When Mg2CoAl [P63/mmc] is calculated with r2SCAN meta-GGA, the formation energy is 0.01 eV per atom.
When ordered Cd₀.₆Hg₀.₄Se₀.₂Te₀.₈ [R3m, #160] is calculated with SCAN+rVV10 (remark: doubtful: it includes the strain energy of another functional's geometry), the formation energy is -0.34 eV per atom.
When VNiCl₄I₂ [C2/m, #12] is calculated with r²SCAN+rVV10, the formation energy is -1.10 eV per atom.
We ran vdW-DF-C09 on ordered BaAl₁.₅Ga₀.₅Se₄ [Pm, #6] (remark: doubtful: it includes the strain energy of another functional's geometry) and found that its formation energy is -1.32 eV per atom.
We ran rev-vdW-DF2 on PbTa₂O₂F₈ [P1̄, #2] and found that its formation energy is -3.01 eV per atom.
When ordered Mg₀.₂₅Cd₀.₇₅S [I4̄2m, #121] is calculated with HSE06 hybrid DFT, the formation energy is -0.94 eV per atom.
When HfZr₅N₅ [C2/m, #12] is calculated with LAK (remark: doubtful: it includes the strain energy of another functional's geometry), the formation energy is -1.69 eV per atom.
When ordered Ba₃Hf₀.₅Ti₁.₅O₇ [Amm2, #38] is calculated with r2SCAN meta-GGA, the formation energy is -3.44 eV per atom.
We ran SevenNet-l3i5 (machine-learned potential) on Ba₃OS₂ [P3̄m1, #164] (P3m1 ordered phase, 17% dissimilar pairs) and found that its formation energy is -2.17 eV per atom.
We ran r²SCAN+rVV10 on CoCu₃Al₃ [R3m, #160] (remark: doubtful: it includes the strain energy of another functional's geometry) and found that its formation energy is -0.11 eV per atom.
When Pb2MgReO6 [Fm-3m] is calculated with DFT (PBEsol), the formation energy is -1.69 eV per atom.
We ran rev-vdW-DF2 on PdSnSe₄ [P2₁/c, #14] (remark: doubtful: it relaxed to a cell whose proportions differ from the given one's by over 8%) and found that its formation energy is -0.20 eV per atom.
We ran rMS-RPBEl on Cd2Nb2O7 [C2/m] (remark: doubtful: it includes the strain energy of another functional's geometry) and found that its formation energy is -1.99 eV per atom.
We ran r2SCAN meta-GGA on Cr₃Ir₇ [C2/m, #12] and found that its formation energy is -0.21 eV per atom.
We ran vdW-DF2 on LaNb₂Si₂C [P4/mmm, #123] and found that its formation energy is -0.51 eV per atom.
When KLi2LaI6 [R3] is calculated with DFT (PBEsol), the formation energy is -1.54 eV per atom.
When ordered Hg₀.₆Zn₀.₄Te [Cm, #8] is calculated with r2SCAN meta-GGA, the formation energy is -0.33 eV per atom.
When Ag4InSn2Sb [Pmm2] is calculated with AM05 (remark: doubtful: it includes the strain energy of another functional's geometry), the formation energy is 0.02 eV per atom.
We ran SCAN on Cr3Si-type V₃Pt (remark: doubtful: it includes the strain energy of another functional's geometry) and found that its formation energy is -0.66 eV per atom.
We ran r2SCAN meta-GGA on Ba₂GaAgO₄ [P4/mmm, #123] and found that its formation energy is -2.18 eV per atom.
We ran RPA@r²SCAN on MgNbVO₆ [Cm, #8] and found that its formation energy is -2.66 eV per atom.
We ran BLYP on AgIn₈ [I4/mmm, #139] (remark: doubtful: it includes the strain energy of another functional's geometry) and found that its formation energy is 0.12 eV per atom.
We ran r2SCAN meta-GGA on BaMoBiO6 [P312] and found that its formation energy is -2.05 eV per atom.
When Ir5Al [P4/mmm] is calculated with DFT (PBEsol), the formation energy is 0.13 eV per atom.